the reaction Ti(N(CH3)2)4* → Ti(CH3NCH2)(N(CH3)2)3* + H* on Si-terminated TiSi(210) (axes b < c < a)
functional: rev-vdW-DF2
remark: this method missed its lab check
forward activation barrier from the adsorbed reactant: 0.67 eV
apparent activation energy relative to the gas-phase reactant: -1.20 eV

Cu on Pd's site in amorphous Pd80Si20, mean over sites
functional: PBEsol on r2SCAN geometries
remark: the same calculation in r2SCAN missed its lab check; a learned potential made the glass; some hops differ from the host atom's; sites were chosen for an easy hop of the host's atom
activation energy offset from palladium self-diffusion by vacancy hopping (migration energy difference minus vacancy binding energy): 0.06 eV

clean RuAl(110) surface, N atom (in C6H18N3Si; bonded to 2 C and Si; N-C 1.44 to 1.45 Å, N-Si 1.74 Å) of reacted SiH(NMe2)3 (split into C6H18N3Si (on Ru) and H (on Ru)), θ = 1.00 nm⁻²
functional: RPBE ΔSCF on r2SCAN+rVV10 geometries
remark: not checked against measurements; other products may be lower
ΔBE(N 1s) vs. N bonded to 2 C and Si in SiH(NMe2)3(g) (adsorbate-free surface work function added): -0.93 eV

w-aluminum nitride, substitutional Sn impurity at the Al site
functional: HSE06
remark: the host's gap may be too narrow; this method missed its lab check
(-/+) charge transition level above the VBM: 4.50 eV
(-/+) charge transition level below the CBM: 1.10 eV

amorphous indium-zinc oxide (1:3 In:Zn), O atom (bonded to 2 In and 2 Zn; 3.61 Å from the defect) at an O vacancy (charge 0; the missing O was bonded to 1 In and 3 Zn; nearest metals Zn at 1.7 Å, In at 1.9 Å, Zn at 2.1 Å, Zn at 2.4 Å and Zn at 3.2 Å)
functional: LAK on r2SCAN geometries
remark: such values missed their lab check; a learned potential made the glass; it may ionize in a larger cell
¹⁷O NMR quadrupolar coupling parameter C_Q: -1.49 MHz

the gas-phase protolysis TiBr4 + HI → TiBr3I + HBr
functional: CCSD(T)//ωB97X-D3(BJ)
remark: the same calculation in ωB97M-V missed its lab check on activation energies; its basis overbinds saddles with such heavy atoms, so the barrier is probably too low
activation enthalpy ΔH‡ at 298 K for the singlet pathway from isolated reactants: 63.0 kJ/mol

clean molybdenum (110) surface, reaction [C2H3N3]* + Mo(CO)6 → [C2H3N3]Mo(CO)5* + CO at a full inhibitor layer of 1,2,4-triazole (bound by triazole → C2H3N3*; 2.6 per nm²), A = 1.54 nm² per cell
functional: rev-vdW-DF2//r2SCAN+rVV10
remark: not checked against measurements; from a constrained structure, not a true saddle
energy of the transition state with respect to the separated reactants: 0.50 eV
E$_a$ from the adsorbed state: 0.98 eV

CH$_3$CHCH* -> CH$_3$CCH* + H* on IrSi(011) with Si termination, in the b < a < c setting
functional: harmonic transition-state theory on rev-vdW-DF2
remark: this method missed its lab check on barriers
log10 of the forward rate constant in s⁻¹ at 200 °C: 4.4
log10 of the forward rate constant in s⁻¹ at 300 °C: 6.0
log10 of the forward rate constant in s⁻¹ at 400 °C: 7.1
log10 k$_b$ (s⁻¹ per site, unit coverages) at 300 °C: 5.6